DFT results

| Formula | Symmetry | Case | Functional | Remark | Energy of substitution [eV] |
|---|---|---|---|---|---|
| Rh2O3(II)-type Al₂O₃ | - | Te_Al center, 1 in every 16 substituted | DFT (LDA) | doubtful: it includes the strain energy of another functional's geometry | 10.0 |
| CdHg₂STe₂ | Imm2 | Au_Hg center (next to 4 Te), 1 in every 10 substituted | mBEEF | doubtful: it includes the strain energy of another functional's geometry | 0.6 |
| alpha-BiFeO₃ | - | Te_Fe center, 1 in every 8 substituted | DFT-r2SCAN | - | 4.1 |
| BaO₃PtSr | C2/m | P_O center (site 2 of 3), 1 in every 18 substituted | SevenNet-l3i5 (machine-learned potential) | - | 4.0 |
| NiS₂ | - | Ir_Ni center in a sheet, 1 in every 8 substituted | DFT-r2SCAN | - | 1.1 |
| Pd9NiIn2 | P4/mmm | Ag substituting for Pd (site 3 of 4), 1 in 18 | MACE-MPA-0 (machine-learned potential) | - | 0.3 |
| Cd2GeAs4 | Pnma | Na substituting for Cd, 1 in 8 | DFT-PBEsol | - | -0.1 |
| Nb₃S₄ | P6₃/m | Pt_Nb center, 1 in every 12 substituted | DFT-r2SCAN | - | 3.0 |